Task: estimate the HSE06 result for a vacancy of Al next to a vacancy of N in wurtzite AlN [P63mc] (charge +3, spin 3/2, about Cs symmetry, nucleus: Al with 4 N at 1.87 to 1.88 Å, 1.88 Å from the atom with the most spin, mean of 2 alike) (remark: a state with opposed spins is lower; the ground state is unsure; the isotropic part lacks core polarization).
Answer: isotropic ²⁷Al hyperfine coupling a -9.68 MHz and axial ²⁷Al hyperfine coupling b (A∥ = a + 2b) 0.47 MHz